Calculated properties

LiGaPo2 (I-42d) | r²SCAN | formation energy per atom -0.53 eV/atom
TiGe2O6 (P42/mnm) | r²SCAN | volumetric mass density 5.50 g/cm^3 | energy relative to competing phases 34 meV atom⁻¹ | E_coh 5.56 eV/atom